DFT-HSE06 run on Pb4SnSe5 (C2/m, #12), (100) facet, 6.2 Å thick finished: γ_surf = 0.4 J m⁻²
PBEsol+U run on BaNd2CoO5 (Immm, #71), (100) facet, 3.7 Å thick (remark: doubtful: it includes the strain energy of another functional's geometry) finished: γ_surf = 0.9 J m⁻²
WC run on CaY2Se4 (Imma, #74), (110) facet, 14.5 Å thick (remark: doubtful: it includes the strain energy of another functional's geometry) finished: γ_surf = 0.4 J m⁻²
DFT-PBEsol run on Sc4SiPS2 (I-4m2), (100) surface, 13.1 Å film finished: γ_surf = 0.8 J m⁻²
DFT-r2SCAN run on Hf2TiSiC4 (P3m1, #156), (11-20) facet, 6.8 Å thick finished: γ_surf = 1.7 J m⁻²
DFT-r2SCAN run on CdZn3Se2Te2 (R3m, #160), (11-20) facet, 8.4 Å thick finished: γ_surf = 0.3 J m⁻²
DFT-HSE06 run on Sr2Ag2In (P4/mbm), (101) surface, 9.4 Å film (remark: doubtful: it includes the strain energy of another functional's geometry) finished: γ_surf = 0.6 J m⁻²
PET-OMat-S (machine-learned potential) run on CsYbS2 (R-3m, #166), (11-20) facet, 7.9 Å thick finished: γ_surf = 0.4 J m⁻²
DFT-PBEsol run on ZrTiPdIn (P4mm, #99), (110) facet, 6.4 Å thick finished: γ_surf = 1.5 J m⁻²
EAM (force field) run on Co2Ag2Cu (C2/m, #12), (001) facet, 16.6 Å thick finished: γ_surf = 1.2 J m⁻²
SevenNet-l3i5 (machine-learned potential) run on BaMnP (P4/nmm), (100) surface, 9.4 Å film finished: γ_surf = 0.4 J m⁻²
DFT-PBEsol run on Ba2SrCa (P4mm, #99), (110) facet, 10.1 Å thick finished: γ_surf = 0.4 J m⁻²